Computed values

According to r2SCAN+rVV10, orthorhombic Cs2CuCl4 (space group Pnma) has a mean on site force constant (Cs) of 27 N/m, a mean on site force constant (Cu) of 134 N/m and a mean on site force constant (Cl) of 58 N/m.